Computed values

Compound & Symmetry & System & Functional & Electronic density of states near the Fermi level (within about 0.4 eV) [states/eV per atom] & DOS spin polarization near E$_F$ [%] & M$_{tot}$ per cell [Bohr magnetons] & Largest single-site spin moment (m$_{max}$) [Bohr magnetons] \\
\hline
UNiAs2 & P4/nmm & neutral As interstitial, 32-atom cell & r²SCAN & 0.862 & -2.05 & 1.086 & 2.112 \\